Calculated properties

According to r²SCAN, orthorhombic As1 Ca1 Li1 (Pnma) has a volume of 20.5 Å³ per atom.